crystal & symmetry & case & method & remark & result \\
\hline
B2 TiAu & Pm3̄m, No. 221 & - & PBEsol & doubtful & magnetic moment 0.44 μB per atom \\
AgBi3O6 & P2/m & - & MACE-MPA-0 (machine-learned potential) & - & shear modulus (VRH average) 23.91 GPa; modulus of elasticity (Hill average) 65.28 GPa; Poisson's ratio from the Hill-averaged bulk and shear moduli 0.365; polycrystalline longitudinal sound velocity 3.608 km s⁻¹; transverse elastic wave velocity in the polycrystal 1.665 km s⁻¹; Debye temperature from elastic constants 221.6 K \\
trigonal Co₇RuNi₂ & P3m1, No. 156 & - & SevenNet-l3i5 (machine-learned potential) & - & shear modulus (VRH average) 78.30 GPa; modulus of elasticity (Hill average) 207.9 GPa; C11 318.0 GPa; C12 191.0 GPa; C13 104.7 GPa; C33 372.1 GPa \\
monoclinic ZrSn₂S₄Se₂ & C2/m, No. 12 & - & PET-MAD-S 1.6+D3(BJ) (machine-learned potential) & - & shear modulus (VRH average) 19.54 GPa; modulus of elasticity (Hill average) 49.65 GPa; Poisson's ratio from the Hill-averaged bulk and shear moduli 0.271 \\
monoclinic MgSn₂I₆ & C2/m, No. 12 & in the MgGe₂I₆ lattice & r2SCAN+rVV10 & - & calculated minimum direct band gap 2.187 eV \\
orthorhombic Y₂ScGaN₄ & Cmmm, No. 65 & in the Y₂ScInN₄ lattice & LMBJ & - & calculated minimum direct band gap 1.646 eV \\
orthorhombic SrTi₂O₄ & Cmcm, No. 63 & - & AM05 & - & near-Fermi-level density of states (DOS, window half-width ≈ 0.4 eV) 0.467 states/eV per atom \\
cubic Fr₂TeCl₆ & Fm3̄m, No. 225 & (110) biaxial strain, ε = +0.8% & PBEsol & doubtful & directionally averaged hole effective mass (harmonic mean) 2.235 m0 \\